First-principles data

| Compound | System | Method | Remark | Transition level below conduction band (+1/-1) [eV] |
|---|---|---|---|---|
| one N atom replacing one O atom in amorphous In-Zn oxide (In:Zn atomic ratio 5:1) | at the oxygen site bound to zinc at 1.87 and 1.91 Å and to indium at 2.03 Å before defect formation | HSE06 | a learned potential made the glass; not checked against measurements, and a related check on crystals missed; the RPA puts such levels lower in energy; one site in one model | 0.05 |